Calculated properties

Q: What does HSE06 on r2SCAN geometries give for a Ga atom (bonded to 4 O at 1.82 to 1.84 Å) in amorphous indium-gallium oxide (1:2 In:Ga) (melt-quench model no. 8, without defects) (remark: such values missed their lab check; a learned potential made the glass)?
A: The quadrupole coupling C_Q of ⁷¹Ga is -9.2 MHz.

Q: What does LAK on r2SCAN geometries give for a Ga atom (bonded to 4 O; 3.15 Å from the defect) at an O vacancy with two H 2.1 and 4.1 Å away (charge +2; as one H on metal and a hydroxyl; the missing O was bonded to 1 In and 2 Ga; the metals nearest to the vacant site are Ga at 2.4 Å, In at 2.5 Å, Ga at 2.6 Å, In at 3.2 Å and In at 3.3 Å) in amorphous In-Ga-Zn-O (In:Ga:Zn = 3:2:1) (remark: such values missed their lab check; a learned potential made the glass)?
A: The quadrupole coupling C_Q of ⁷¹Ga is 26.4 MHz.

Task: estimate the HSE06 on r2SCAN geometries result for a Ga atom (bonded to 4 O at 1.78 to 1.86 Å) in amorphous In-Ga-Zn-O (In:Ga:Zn = 1:4:1) (melt-quench model no. 7, without defects) (remark: such values missed their lab check; a learned potential made the glass).
Answer: quadrupole coupling C_Q of ⁷¹Ga 21.6 MHz

Task: estimate the HSE06 on r2SCAN geometries result for a Ga atom (bonded to 5 O; to 4 O without the defect; 3.93 Å from the defect) at an O vacancy (charge +2; the missing O was bonded to 3 Ga; nearest metals Ga at 1.8 Å, Ga at 1.9 Å, Ga at 2.6 Å, Ga at 3.2 Å and Ga at 3.3 Å) in amorphous gallium-zinc oxide (5:1 Ga:Zn) (remark: such values missed their lab check; a learned potential made the glass; includes a lasting rearrangement of the glass).
Answer: quadrupole coupling C_Q of ⁷¹Ga 26.1 MHz